First-principles data

Compound, Symmetry, Case, Theory, Result, measured
Ga3AlPAs3, Amm2, -, PET-OMat-S (machine-learned potential), formation enthalpy -0.4 eV per atom, -
barium pernitride, No. 15, -, hybrid DFT (HSE06), density of states within about 0.2 eV of the Fermi energy 0.401 states/eV per atom, -
rock-salt gallium telluride, No. 225, -1% [111] uniaxial strain, HISS+SOC, calculated band gap 0.0 eV, "unstrained GaTe (layered, C2/m): band gap = 1.8 eV (0 K)"
intermetallic HfRh2Cu, No. 123, -, DFT-PBEsol, V/N 14 Å^3/atom, -